Calculated properties

Calculations on InAuO [Cmme] (ε_biax = -2% in the (100) plane) with GGA-PBEsol yield a lattice constant a of 6.373 Å, a lattice constant b of 8.306 Å, a lattice constant c of 4.410 Å, a density of 9.326 g/cm³, a mean distance to the nearest neighbour of 2.106 Å and a shortest distance from Au to its first shell of neighbours of 2.011 Å.
With GGA-PBEsol, we obtain for Ba3Pb3V4S16 [C2/m] a lattice constant a of 17.43 Å, a lattice constant b of 6.580 Å, a lattice constant c of 11.75 Å, a density of 4.488 g/cm³, a mean distance to the nearest neighbour of 2.321 Å and a β of the conventional cell of 106.0 °.